Formula & Space group & Functional & Calculated E$_{gap}$ [eV] \\
\hline
Li$_2$NaPSe$_4$ & I$\bar{4}$2m, tetragonal & HSE06 & 2.38 \\
nickel carbonate & Pnma, orthorhombic & r²SCAN+U & 3.71 \\